a vacuum-separated HfO2 (010) slab containing 6 cation planes and constructed from the non-centrosymmetric orthorhombic structure (space group Pca2_1) (polar axis: c, adsorbed HCl: 1 per face, cell area: 26 Å²) was studied in r2SCAN on r2SCAN+rVV10 geometries (remark: not checked against measurements; sensitive to the arrangement of H), where its absolute vacuum-level difference between the two surfaces equals 0.00 eV.